{"compound": "LuBiO4", "space_group": "P4212", "method": "B3LYP", "theoretical Eg [eV]": 2.37}
{"compound": "HgBeTe2", "space_group": "I-42d", "method": "HSE06 hybrid DFT", "theoretical Eg [eV]": 1.83}
{"compound": "Ca3PdGe3 (021) surface", "space_group": "Cmcm", "method": "r2SCAN meta-GGA", "remark": "on (021), next to Ca and Pd", "energy of dissociatively adsorbed H2 with adjacent fragments, using the r²SCAN functional [eV]": -0.34}
{"compound": "HfGe2O6", "space_group": "C2/c", "system": "Mg_{i} defect", "method": "r²SCAN, against HSE06's band edges", "donor ionization energy [eV]": 2.09, "ionisation energy of the defect's deepest level with respect to the closer band edge [eV]": 2.09}
{"compound": "insoluble anhydrite (anhydrous calcium sulfate)", "method": "r²SCAN0", "theoretical Eg [eV]": 9.40}
{"compound": "NaBeSb", "space_group": "P63/mmc", "method": "r2SCAN meta-GGA", "bulk modulus [GPa]": 37}
{"compound": "orthorhombic holmium ferrite (100) surface", "method": "band alignment (HSE06, as a correction to r²SCAN+rVV10)", "remark": "about 0.3 eV less on a face of like energy; 4f levels left out", "HSE06 carrier barrier min(ΔEc, ΔEv) from Si [eV]": 1.13, "HSE06 conduction-band discontinuity ΔEC at the lowest-energy face with respect to silicon [eV]": 1.13}
{"compound": "ordered In0.5Al0.5Sb", "space_group": "P-4m2", "method": "HSE06 hybrid DFT", "theoretical Eg (direct) [eV]": 1.27, "theoretical electronic band gap Eg with SOC included [eV]": 1.03}
{"compound": "Mg2InTaO6", "space_group": "R3", "method": "r²SCAN+rVV10", "theoretical Eg [eV]": 4.48}
{"compound": "Ni3Ge2", "space_group": "R-3m", "method": "r2SCAN meta-GGA", "E_form [eV/atom]": -0.27}
{"compound": "Ta4NiB", "space_group": "P4/nbm", "system": "(221) surface, no spin", "method": "r2SCAN meta-GGA", "surface energy σ [J m-2]": 2.93}
{"compound": "BiInSe", "space_group": "Pnma", "system": "(100) surface", "method": "HSE06, as a correction to r²SCAN+rVV10", "IP (HSE06) [eV]": 5.94, "EA (HSE06) [eV]": 4.92}
{"compound": "Ba8LaZr6TaO24", "space_group": "Pm-3m", "method": "r²SCAN0", "density [g cm⁻³]": 6.46}
{"compound": "strontium orthogermanate", "space_group": "Pna21", "system": "Mg_{i} defect", "method": "r2SCAN meta-GGA", "remark": "with the framework broken", "Mg binding energy (one added atom) [eV]": -0.77}
{"compound": "YCu2Ga2", "space_group": "P4/nmm", "method": "r2SCAN meta-GGA", "theoretical Eg [eV]": 0.00}
{"compound": "MnCoGa", "space_group": "I4mm", "system": "(110) surface", "method": "r2SCAN meta-GGA", "surface energy σ [J m-2]": 1.57}
{"compound": "L12 ScIr3 (111) surface", "method": "r²SCAN+rVV10", "surface energy σ [J m-2]": 2.58}
{"compound": "In3GaO6", "space_group": "Ia-3", "system": "interstitial Fe", "method": "the study of a defect (r²SCAN, against HSE06's band edges)", "formation energy of the defect with the Fermi level at mid-gap, under growth conditions that favour it [eV]": -0.30, "ΔEf of the interstitial (EF at mid-gap, μ of the pure element) [eV]": -0.30}
{"compound": "Sr24Sn3GeO32", "space_group": "Pm-3m", "method": "r²SCANh", "theoretical electronic band gap Eg with SOC included [eV]": 3.39, "density [g cm⁻³]": 4.93, "energy above the lowest-energy combination of other phases [meV/atom]": 59}
{"compound": "ZrS3", "space_group": "P21/m", "system": "(001) surface", "method": "HSE06, as a correction to r²SCAN+rVV10", "IP (HSE06) [eV]": 6.62, "EA (HSE06) [eV]": 4.63}
{"compound": "Hf3InN", "space_group": "Cmcm", "method": "r2SCAN meta-GGA", "bulk modulus [GPa]": 149}
{"compound": "strontium bismuth tantalum oxide (101) surface", "space_group": "I4/mmm", "method": "r²SCAN+rVV10", "remark": "from the mean of two faces 1.4 eV apart; about 0.9 eV more on a face of like energy; the crystal distorts in a learned potential", "χ (semilocal DFT) [eV]": 2.97, "depth of the valence band maximum below the vacuum level in semilocal DFT [eV]": 5.67, "experiment": "SrBi2Ta2O9 (Cmc21): electron affinity = 3.4 eV (film, XPS)"}
{"compound": "L21 Co2MnGe", "system": "double counting: fixed, kelvin: 600", "method": "r²SCAN+DMFT at 600 K with a fixed double counting", "magnetic-ion character at the poorer band edge in DMFT, set to 0 if gapless or if a wide band determines the gap [%]": 0.00}
{"compound": "VMnCoGa", "space_group": "F-43m", "system": "elements: metals", "method": "r2SCAN meta-GGA", "ΔE for the lowest-energy site swap of two unlike atoms [eV]": -0.91}
{"compound": "MgMo2O4", "space_group": "Pnma", "method": "r²SCAN+U", "theoretical Eg [eV]": 3.13}
{"compound": "ZnAl2GeN4", "space_group": "Pmn21", "method": "G0W0 with spin-orbit coupling", "theoretical Eg [eV]": 4.87}
{"compound": "chalcopyrite cadmium germanium diarsenide (101) surface", "space_group": "I-42d", "method": "r²SCAN+rVV10", "surface energy σ [J m-2]": 0.81}
{"compound": "calcite-type aluminium orthoborate", "space_group": "R-3c", "method": "G0W0@r²SCAN, before the exciton", "theoretical G0W0 band gap without excitonic effects [eV]": 9.44}
{"compound": "SnNb(PO4)3", "space_group": "R3c", "system": "(11-23) surface", "method": "r2SCAN meta-GGA", "remark": "may be polar", "surface energy σ [J m-2]": 1.35}
{"compound": "Gd8TaNb7O32", "space_group": "C2", "method": "r2SCAN meta-GGA", "volume per atom [Å³ per atom]": 12.7}
{"compound": "Ce5Zr3O16", "space_group": "C222", "method": "r2SCAN meta-GGA", "G [GPa]": 52, "modulus of elasticity in tension [GPa]": 140}
{"compound": "ordered ZrSe1.5S1.5", "space_group": "Pm", "method": "r²SCAN+D4", "vacuum-level shift from one side of a freestanding layer to the other [eV]": 0.13}